Simulation summary

orthorhombic Ba3MoN4 in Pbca, #61; hybrid DFT (HSE06); calculated band gap 2.81 eV
monoclinic Y2NiZn in P21/m, #11, (1 0 3) facet; the study of adsorption in HSE06 (starting from r2SCAN's structures); adsorption energy of CH3 by HSE06 -0.03 eV
tetragonal MgZn3Te4 in P-4m2, #115, (1 1 4) facet; r2SCAN+rVV10; ionization potential 5.55 eV
hexagonal ZrNbNi6 in P-6m2, #187; DFT (r2SCAN); formation energy -0.35 eV/atom
brannerite-type ZnV2O6 in C2/m, #12; r2SCAN+U; magnetic moment 0.00 μB/atom
rhombohedral HfB in R-3m, #166; DFT (r2SCAN); shear modulus 117 GPa; Young's modulus 289 GPa
monoclinic Hf5N2 in C2/c, #15; r2SCAN+rVV10; shear modulus 90 GPa; Young's modulus 232 GPa
triclinic Pb5Ti5O14 in P1, #1; r2SCAN+U; density 7.41 g/cm³; energy above competing phases 108 meV/atom